Simulation summary

| Formula | Space group | System | Functional | Remark | Result |
|---|---|---|---|---|---|
| bare Si(100), with buckled dimers (p(2×2)) | - | one impact of a neutral 50 eV Ar atom, incident at 55° from the normal, on a line that passes 0.80 Å from Si at the top and 1.31 Å from Si 1.4 Å below the top, slab at 0 K, at the moment of the greatest force on the projectile | r²SCAN molecular dynamics | one trajectory, not a mean | force F exerted on the projectile 49.9 eV/Å; projectile–nearest Si distance 1.45 angstrom; depth z of the projectile (z = 0 at the topmost host atom, z > 0 below) -1.11 angstrom; instantaneous projectile kinetic energy 31.73 eV |
| the aqueous cleavage of the Si-O bond of Si(OH)3-OSiH3 (a cluster model of SiO2) by H3PO4 | - | 3 further explicit waters, etchant at 1 mol/L, associative path | ωB97M-V/C-PCM//B3LYP-D4 | this method missed its lab check | activation free energy at 25 °C (largest rise from the reactants or any earlier minimum) 70.9 kJ/mol; lg(k/s⁻¹) per bond from Eyring theory at 25 °C and c(etchant) = 1 mol/L 0.4 |
| stack of monoclinic HfO2(010) between Mo(110) electrodes with 5.6 more O per nm² | - | interface 1 | LAK | one small model of the interface; the same calculation in HSE06 failed its lab check on electron barriers | energy separation of the Fermi level above the oxide valence band maximum 3.34 eV |
| one Cu atom on suspended single-layer 1T-HfS2 with a closest-spaced pair of V_S, one per face | - | - | RPBE on r²SCAN+rVV10 geometries | the same calculation in r2SCAN+rVV10 missed its lab check | maximum binding energy over all sites, relative to the free atom (positive = bound) 2.78 eV; energy of the transition state for crossing the sheet, with the free atom as zero -1.78 eV; energy of the lowest-energy site referenced to the adatom on the pristine sheet -0.81 eV; saddle-point energy for permeation through the sheet, relative to an adatom on the pristine sheet 0.19 eV |
| quartz (SiO2) | P3_221, trigonal | hydrogen–vacancy defect pair (H_i–V_O), charge +1 | r2SCAN | - | 2-atom average of the Si net atomic charge (Bader) at 3.4 Å from the defect center 3.23 e; Bader partial charge q on one oxygen atom lying 3.4 Å from the defect center -1.62 e; Bader partial charge q on one oxygen atom lying 3.7 Å from the defect center -1.65 e; Bader partial charge q on one oxygen atom lying 3.8 Å from the defect center -1.62 e; Bader partial charge q on one oxygen atom lying 4.5 Å from the defect center -1.61 e; 2-atom average of the Si net atomic charge (Bader) at 4.8 Å from the defect center 3.21 e |
| gas-phase reaction Cr(CO)5(OH2) → Cr(CO)5 + H2O | - | - | a collision-limit estimate on r²SCAN-D4//PBE0-D3(BJ) | not checked against measurements; a structure keeps a stray imaginary mode | log10 of an upper bound on the high-pressure rate constant in s⁻¹ at 200 °C 7.9; log10 of an upper bound on the high-pressure rate constant in s⁻¹ at 300 °C 9.4; log10 of an upper bound on the high-pressure rate constant in s⁻¹ at 400 °C 10.4 |
| LiPdIn2 | Fm-3m, cubic | r2SCAN structure | LAK | - | mean Fermi velocity v_F 13.0 ×10⁵ m/s |
| W (110), bare | - | reaction [C2H3O2]* + Mo(CO)6 → [C2H3O2]Mo(CO)5* + CO at a full inhibitor layer of acetic acid (bound by AcOH → C2H3O2* + ½ H2; 7.4 per nm²), less one molecule per cell,, 1.48 nm² cell | optB88-vdW//r²SCAN+rVV10 | not checked against measurements | energy of the adsorbed products relative to the separated reactants 0.61 eV; overall energy change of reaction from isolated reactants to isolated products 0.79 eV |
| gaseous AsMe2 | - | name: dimethylarsenic | binary-encounter-Bethe (BEB) theory on Hartree-Fock orbitals with an ωB97M-V threshold | not checked against measurements | total EI cross section (50 eV) 9.93 Å²; total EI cross section (70 eV) 10.2 Å²; total EI cross section (100 eV) 9.58 Å²; total EI cross section (200 eV) 7.27 Å²; total EI cross section (500 eV) 4.12 Å²; total EI cross section (1000 eV) 2.46 Å² |
| MoF3 adsorbed on the Si-terminated (10-11) surface of hexagonal MoSi2 | - | - | r²SCAN+rVV10//rev-vdW-DF2 | the same calculation in rev-vdW-DF2 missed its lab check on binding energies; the surface itself rearranges; a bond is so stretched that an adsorbate may be little more than its pieces; some starts fell apart, so it may be short-lived | ΔG_ads (harmonic approximation, 200 °C, 10 Pa) -2.41 eV; ΔG_ads (harmonic approximation, 300 °C, 10 Pa) -2.14 eV; ΔG_ads (harmonic approximation, 400 °C, 10 Pa) -1.87 eV |
| hydrogenated amorphous carbon (a-C:H) with 36% H (modelled as C96H54) | - | one H2 molecule | rev-vdW-DF2 on r²SCAN+rVV10 geometries | not checked against measurements; the glass is a bond-switching model | E_sol (most stable site, vs. free gas, < 0 if bound, median of 5 cells) -0.16 eV |
| bare (111)-oriented copper surface | - | Br atom (bonded to 3 Cu of the surface) of reacted SiBr4 (split into Br3Si (on Cu) and Br (on Cu)), coverage 1.14 per nm² | r²SCAN on r²SCAN+rVV10 geometries | other products may be lower | ground-state partial charge on Br from Bader analysis -0.44 e; Q_Bader of Br (final state, incl. core-hole charge) 0.03 e; Bader electron gain ΔN of the adsorbate in response to core ionization (overestimates the transferred charge) 0.61 |
| alpha-Al2O3 | - | sulfur at the oxygen position, neutral | HSE06 | - | S–Al distance to the 2 nearest Al neighbors 2.09 angstrom; S–Al stretching force constant for the 2 nearest Al neighbors 16.3 eV/Å²; 3rd to 4th shortest S–Al interatomic distance 2.17 angstrom; S–Al stretching force constant for the 3rd to 4th nearest Al atoms 10.7 eV/Å² |
| gas-phase dissociative ionization e⁻ + ZrCpF → ZrCp⁺ + F + 2 e⁻ | - | - | CCSD(T)//ωB97X-D3(BJ) | not checked against measurements | thermodynamic energy threshold E_thr at 0 K 12.44 eV |
| the reaction C2* → 2 C* on Si/Ti-terminated C54-TiSi2(131) (axes a < b < c) | - | - | harmonic transition-state theory on RPBE//rev-vdW-DF2 | the saddle has no imaginary mode on a rigid slab; the surface itself rearranges; a much lower path may exist | decadic logarithm of the forward rate coefficient in s⁻¹ at 200 °C -5.1; decadic logarithm of the forward rate coefficient in s⁻¹ at 300 °C -1.9; decadic logarithm of the forward rate coefficient in s⁻¹ at 400 °C 0.4 |
| a 5-atom Ag cluster on Ti(0001) | - | lowest form found, unreacted with the surface | r²SCAN+rVV10 | this method missed its lab check; a larger cell may hold a lower, longer shape; the slab's magnetism may be an artefact | dissociation energy for loss of one atom as an isolated adatom 0.38 eV |
| clean (-111) surface of monoclinic HfO2 | - | ordered monolayer of the alcohol C4H10O (R-OH → RO* + H*, R = butyl, H* on a surface anion), 4.58 molecules per nm², 2 per cell | rev-vdW-DF2 | protons moved, so the layer isn't quite the equation's product | n(gauche) for the tail bonds 0 per cell; number of adsorbate–surface bonds averaged over the molecules 1 per molecule; average O–Hf bond length (molecule–surface) 2.20 angstrom |
| amorphous oxide of In and Ga in the atomic ratio 1:1 | - | O atom (of a hydroxyl; neighbours Ga at 1.90 Å (which has 4 O), In at 2.28 Å (6 O), In at 2.56 Å (7 O); H at 0.979 Å; 0.98 Å from the defect) at interstitial H (charge +1; as a hydroxyl; nearest metals Ga at 2.4 Å, In at 2.7 Å, Ga at 3.0 Å, Ga at 3.0 Å and In at 3.1 Å), 1 eV broadening, energy scale calibrated to ZnO's measured peak | r²SCAN with a full core hole | not checked against measurements; a learned potential made the glass | O K-edge XANES peak height (absolute cross section, peak 1 of 3) 1.28 Mb; peak absorption cross section at the oxygen K edge (2nd peak out of 3) 1.11 Mb; O K-edge NEXAFS cross section at the 3rd of 3 maxima 0.68 Mb |
| gas-phase dissociative ionization e⁻ + Ni(CO)2(NCMe) → Ni(CO)(NCMe) + CO⁺ + 2 e⁻ | - | NCMe: acetonitrile | B2GP-PLYP-D3(BJ)//ωB97X-D3(BJ) | not checked against measurements | thermodynamic energy threshold E_thr at 0 K 15.52 eV |
| reaction Al(CH3)Br* → AlBr* + CH3* on Al-terminated γ-TiAl(110) | - | - | harmonic transition-state theory on RPBE//rev-vdW-DF2 | - | decadic logarithm of the forward rate coefficient in s⁻¹ at 200 °C 7.7; decadic logarithm of the forward rate coefficient in s⁻¹ at 300 °C 8.5; decadic logarithm of the forward rate coefficient in s⁻¹ at 400 °C 9.0; log10 k_b (s⁻¹ per site, unit coverages) at 300 °C 10.4 |
| bare TiN(100) | - | reaction [C2H6N]* + Ru(C6H6)(chd) → [C2H6N]Ru(C6H6)* + chd (Ru(C6H6)(chd) = (benzene)(1,3-cyclohexadiene)ruthenium) at a full inhibitor layer of bis(dimethylamino)dimethylsilane (bound by SiMe2(NMe2)2 → SiC4H12N* + C2H6N*; 1.1 per nm²), less one molecule per cell,, 1.78 nm² cell | optB88-vdW//r²SCAN+rVV10 | not checked against measurements; from a constrained structure, not a true saddle; its electronic state is in doubt | energy of the transition state with respect to the separated reactants 2.73 eV; E_TS − E_IS, with the adsorbed state as initial state (IS) 3.77 eV |
| gas-phase ion-pair formation e⁻ + ZnMeBr → ZnMe⁺ + Br⁻ + e⁻ | - | - | ωB97M-V//ωB97X-D3(BJ) | not checked against measurements | thermodynamic energy threshold E_thr at 0 K 8.09 eV |
| 2H-WSe2 | - | strontium at the tungsten position | DD-RSH-CAM | a further charge may be stable | maximum stable charge state 0.00 e |
| LuRu | Pm-3m, cubic | r2SCAN structure | HSE06 | - | areal ballistic conductance for transport normal to the (001) plane 0.888 ×10¹⁵ S/m²; areal ballistic conductance for transport normal to the (110) plane 0.998 ×10¹⁵ S/m²; areal ballistic conductance for transport normal to the (111) plane 1.02 ×10¹⁵ S/m² |
| Ru (0001), bare | - | reaction Ru(EtCp)2 → C14H17Ru* + H* (by C-H scission; Ru(EtCp)2 = bis(ethylcyclopentadienyl)ruthenium) at a full inhibitor layer of 2,2,6,6-tetramethyl-3,5-heptanedione (enol) (bound by Hthd → C11H19O2* + ½ H2; 1.9 per nm²), less one molecule per cell,, 1.57 nm² cell, gas at 10 Pa | transition-state theory on rev-vdW-DF2//r²SCAN+rVV10 | not checked against measurements; the inhibitors move aside, over an unknown barrier; with estimated vibrations | Arrhenius activation energy of the reaction from the adsorbed state at 250 °C 0.86 eV; log10 of the surface reaction rate constant relative to the adsorbed state, k in s⁻¹, T = 250 °C 4.8; log10 of the rate constant of the reverse reaction in s⁻¹ at 250 °C 6.7; log10 γ (γ = reaction probability per collision) at 250 °C -1.7 |
| low-density non-crystalline InGaZnO4 (mass density 4.75 g/cm³) | - | O atom (of a hydroxyl; neighbours Ga at 1.82 Å (which has 4 O), In at 2.24 Å (6 O); H at 1.006 Å; 1.01 Å from the defect) at interstitial H (charge -1; as a hydroxyl; nearest metals Ga at 2.4 Å, In at 2.5 Å, In at 2.6 Å, In at 2.8 Å and Ga at 3.0 Å) | HSE06 ΔSCF on r²SCAN geometries | a learned potential made the glass; it may ionize in a larger cell; metals trap two of the electrons, and in HSE06 such forms are almost never as stable as charge +1; without the cell's charged background, about 0.2 eV higher per unit of positive charge | O 1s core-level binding energy shift relative to the O average in the defect-free film 0.78 eV |
| Co (0001), bare | - | reaction Hf(NMe2)4 → C8H23HfN4* + H* (by C-H scission; Hf(NMe2)4 = tetrakis(dimethylamido)hafnium) at a full inhibitor layer of aniline (bound by aniline → C6H6N* + ½ H2; 2.0 per nm²), less one molecule per cell,, 1.47 nm² cell, gas at 10 Pa | transition-state theory on r²SCAN+rVV10 | not checked against measurements; with estimated vibrations | base-10 logarithm of the Arrhenius A factor for reaction from the adsorbed precursor state in s⁻¹ at 250 °C 9.9; log10 of the surface reaction rate constant relative to the adsorbed state, k in s⁻¹, T = 250 °C 3.6 |
| bare, unpassivated (110) RuAl | - | C atom (in C4H12N2Si; bonded to 3 H and N; one of 4 alike) of reacted SiH2(NMe2)2 (split into C4H12N2Si (on Al and Ru) and 2 × H (on Ru)), coverage 1.00 per nm² | r²SCAN ΔSCF on r²SCAN+rVV10 geometries | not checked against measurements; other products may be lower; the hole is probably overscreened in this small cell; a charge-transfer final state, so the main line may lie higher | core-level C 1s binding-energy shift (relative to C bonded to 3 H and N in gaseous SiH2(NMe2)2, after adding the adsorbate-free surface's work function) -0.70 eV; final-state (screening) part of the C 1s shift (relative to C bonded to 3 H and N in gaseous SiH2(NMe2)2, after adding the adsorbate-free surface's work function) -1.68 eV |
| one Rh atom on free-standing monolayer 1H-MoSe2 with one Mo vacancy | - | - | HSE06+rVV10 on r²SCAN+rVV10 geometries | not checked against measurements; a trap on the path costs more to leave; leaving the opening costs more | through-plane migration barrier across the sheet from the landing site 0.43 eV |
| 25% Zr-substituted monoclinic HfO2, P21/c, with dopant layers occupying successive neighbouring cation planes perpendicular to c of the polar phase | - | stress-free, Hf24Zr8O64 cell | PBEsol | - | mean static relative permittivity at constant strain 18.8; smallest principal value of ε_r^S (static) 15.4; intermediate principal component of the static permittivity tensor (clamped) 19.4; largest principal static dielectric constant at fixed strain 21.6 |
| isolated neutral Ca–Tc atom pair | - | lowest electronic state found | scalar-relativistic r²SCAN | - | energy separation of the two lowest-lying electronic configurations found at an internuclear distance of 0.35 Å 0.88 eV; energy separation of the two lowest-lying electronic configurations found at an internuclear distance of 0.4 Å 0.14 eV; energy separation of the two lowest-lying electronic configurations found at an internuclear distance of 1 Å 0.53 eV; energy separation of the two lowest-lying electronic configurations found at an internuclear distance of 1.1 Å 0.63 eV; energy separation of the two lowest-lying electronic configurations found at an internuclear distance of 1.2 Å 0.08 eV; energy separation of the two lowest-lying electronic configurations found at an internuclear distance of 1.3 Å 0.71 eV |
| O vacancy with 2 added H atoms near the amorphous Al2O3/amorphous In3GaZn2O8 interface | - | 2.6 Å into the amorphous In3GaZn2O8 from interface 1 | r2SCAN | one site in one model; a metastable level in HSE06; the glass itself may hold the carrier; the passivant doesn't stay bonded at the defect; includes a wider rearrangement of the stack; the same calculation in HSE06 missed its lab check | trap energy E_T − E_V for the +3/+2 transition, with respect to the a-In3GaZn2O8 valence band 0.77 eV |